Calculated properties

[MACE-MPA-0 (machine-learned potential)] Ba3Mg3AsP2H3 in R3: formation energy per atom = -0.82 eV/atom
[BEEF-vdW] SrPbWMoO8 in I-4: formation energy per atom = -2.34 eV/atom